Calculated properties

Ta-doped β-Ga2O3 (C2/m, 2.5% of Ga sites substituted, 9.5×10²⁰ cm⁻³), uncharged dopants in a regular array, each next to 6 oxygen atoms, r2SCAN lattice as before doping, mirror-only site symmetry, SOC ignored
functional: TASK on r²SCAN geometries
remark: not checked against measurements
theoretical band center of the majority-spin Ta d states within the gap relative to E_VBM: 3.65 eV
theoretical lower band edge of the majority-channel Ta d gap level with respect to the VBM: 3.64 eV
theoretical upper edge of the majority-spin tantalum d level in the band gap above the valence-band maximum: 3.66 eV
filling of the majority-spin tantalum d level in the gap: 100 %
Ta-projected weight of the spin-majority Ta d gap state: 78 %